First-principles data

When Be on Al's site next to a vacancy of N in wurtzite AlN [P63mc] (charge +1, spin 1/2, about Cs symmetry, nucleus: Be with 3 N at 1.70 Å, part of the defect, 3.61 Å from the atom with the most spin) is calculated with PBEsol on HSE06 geometries, the isotropic ⁹Be hyperfine coupling a is 0.06 MHz, the axial ⁹Be hyperfine coupling b (A∥ = a + 2b) is -0.45 MHz, the quadrupole coupling eQVzz/h of ⁹Be is 2.02 MHz and the net spin on the atom (in its Voronoi cell) is 0.053 electrons.